First-principles data

[revTPSS] monoclinic SnMoSe4 (space group C2/m, monoclinic) (remark: doubtful: it includes the strain energy of another functional's geometry): E_f = -0.33 eV/atom
[DFT (PBEsol)] tetragonal Sc5FePd4 (space group P4/mmm, tetragonal): E_f = -0.75 eV/atom
[MACE-MPA-0 (machine-learned potential)] rhombohedral BaBiSbB2O7 (space group R3, rhombohedral): E_f = -2.19 eV/atom
[r2SCAN meta-GGA] orthorhombic CsK3S2 (space group Fmmm, orthorhombic): E_f = -1.23 eV/atom
[DFT (PBEsol)] ZnSnBi2 (space group Pmmn): E_f = 0.11 eV/atom
[r2SCAN meta-GGA] monoclinic Ti4Te5S (space group C2/m, monoclinic): E_f = -0.94 eV/atom
[SevenNet-l3i5 (machine-learned potential)] L12 TaCo3 (space group Pm-3m): E_f = -0.27 eV/atom
[DFT (PBEsol)] monoclinic AuGa (space group P21/m, monoclinic): E_f = -0.22 eV/atom
[DFT-LDA] tetragonal Zn2SnSe4 (space group I-4, tetragonal) (remark: doubtful: it includes the strain energy of another functional's geometry): E_f = -0.48 eV/atom
[DFT (PBEsol)] orthorhombic Cu2Al4AsPSe4 (space group C222, orthorhombic): E_f = -0.56 eV/atom
[MACE-MPA-0 (machine-learned potential)] tetragonal Cu2In5GaP4S4 (space group I-42m, tetragonal): E_f = -0.37 eV/atom
[DFT (PBEsol)] Ru2Pt7 (space group P-31m): E_f = 0.02 eV/atom
[HSE06+D3(BJ)] trigonal TaSn3S8 (space group P-3m1, trigonal) (remark: doubtful: it includes the strain energy of another functional's geometry): E_f = -0.71 eV/atom
[r2SCAN meta-GGA] tetragonal NbMoW2Ru4Co8 (space group I4mm, tetragonal): E_f = 0.08 eV/atom
[DFT (PBEsol)] dolomite-type MgCdC2O6: E_f = -1.79 eV/atom
[r2SCAN+rVV10] orthorhombic SnH3BrClF (space group Pnma, orthorhombic): E_f = -0.40 eV/atom